We ran binary-encounter-Bethe (BEB) theory on G0W0 levels//ωB97X-D3(BJ) on gaseous NH3 (name: ammonia) (remark: this method missed its lab check) and found that its maximum total electron-impact ionization cross section is 3.20 Å².
We ran binary-encounter-Bethe (BEB) theory on G0W0 levels//ωB97X-D3(BJ) on gaseous SnMe2(OMe)2 (name: dimethoxodimethyltin) (remark: this method missed its lab check) and found that its maximum total electron-impact ionization cross section is 20.0 Å².
When gaseous MoCpCl (name: chloro(cyclopentadienyl)molybdenum) is calculated with binary-encounter-Bethe (BEB) theory on G0W0 levels//ωB97X-D3(BJ) (remark: not checked against measurements), the maximum total electron-impact ionization cross section is 22.0 Å² and the energy of the electron-impact ionisation cross-section maximum is 68 eV.
We ran binary-encounter-Bethe (BEB) theory on G0W0 levels//ωB97X-D3(BJ) on gaseous La(iPr-fmd)2 (name: bis(N,N'-diisopropylformamidinato)lanthanum) (remark: not checked against measurements) and found that its maximum total electron-impact ionization cross section is 56.7 Å² and its energy of the electron-impact ionisation cross-section maximum is 70 eV.
We ran binary-encounter-Bethe (BEB) theory on G0W0 levels//ωB97X-D3(BJ) on gaseous Fe(CO)2 (name: dicarbonyliron) (remark: not checked against measurements) and found that its maximum total electron-impact ionization cross section is 10.9 Å² and its energy of the electron-impact ionisation cross-section maximum is 96 eV.
We ran binary-encounter-Bethe (BEB) theory on Hartree-Fock orbitals with an ωB97M-V threshold on gaseous PhPO3H2 (name: phenylphosphonic acid) (remark: this method missed its lab check) and found that its maximum total electron-impact ionization cross section is 18.7 Å².
We ran binary-encounter-Bethe (BEB) theory on G0W0 levels//ωB97X-D3(BJ) on gaseous Mo(SiMe3)F5 (name: pentafluoro(trimethylsilyl)molybdenum) (remark: not checked against measurements) and found that its maximum total electron-impact ionization cross section is 22.2 Å² and its energy of the electron-impact ionisation cross-section maximum is 92 eV.
When gaseous SbF2Cl (name: chlorodifluoroantimony) is calculated with binary-encounter-Bethe (BEB) theory on Hartree-Fock orbitals with an ωB97M-V threshold (remark: this method missed its lab check), the maximum total electron-impact ionization cross section is 8.05 Å².
When gaseous ReMe3 (name: trimethylrhenium) is calculated with binary-encounter-Bethe (BEB) theory on G0W0 levels//ωB97X-D3(BJ) (remark: not checked against measurements), the maximum total electron-impact ionization cross section is 18.2 Å² and the energy of the electron-impact ionisation cross-section maximum is 65 eV.
When gaseous SiCl2(OH2) (name: aquadichlorosilicon) is calculated with binary-encounter-Bethe (BEB) theory on G0W0 levels//ωB97X-D3(BJ) (remark: this method missed its lab check), the maximum total electron-impact ionization cross section is 12.9 Å².
We ran binary-encounter-Bethe (BEB) theory on Hartree-Fock orbitals with an ωB97M-V threshold on gaseous SeF5 (name: selenium pentafluoride) (remark: this method missed its lab check) and found that its maximum total electron-impact ionization cross section is 7.20 Å².
When gaseous AsF5 (name: arsenic pentafluoride) is calculated with binary-encounter-Bethe (BEB) theory on G0W0 levels//ωB97X-D3(BJ) (remark: this method missed its lab check), the maximum total electron-impact ionization cross section is 8.25 Å².
We ran binary-encounter-Bethe (BEB) theory on G0W0 levels//ωB97X-D3(BJ) on gaseous ZrF4(NMe3) (name: tetrafluoro(trimethylamine)zirconium) (remark: not checked against measurements) and found that its maximum total electron-impact ionization cross section is 18.9 Å² and its energy of the electron-impact ionisation cross-section maximum is 96 eV.
When gaseous GaH(NH2) (name: amidohydridogallium) is calculated with binary-encounter-Bethe (BEB) theory on Hartree-Fock orbitals with an ωB97M-V threshold (remark: this method missed its lab check), the maximum total electron-impact ionization cross section is 6.20 Å².
We ran binary-encounter-Bethe (BEB) theory on G0W0 levels//ωB97X-D3(BJ) on gaseous Rh(EtCp)(CO) (name: carbonyl(ethylcyclopentadienyl)rhodium) (remark: not checked against measurements; a ground state's spin is unsure) and found that its maximum total electron-impact ionization cross section is 28.4 Å² and its energy of the electron-impact ionisation cross-section maximum is 74 eV.
We ran binary-encounter-Bethe (BEB) theory on G0W0 levels//ωB97X-D3(BJ) on gaseous Y(MeCp) (name: (methylcyclopentadienyl)yttrium) (remark: not checked against measurements; a ground state's spin is unsure) and found that its maximum total electron-impact ionization cross section is 21.7 Å² and its energy of the electron-impact ionisation cross-section maximum is 60 eV.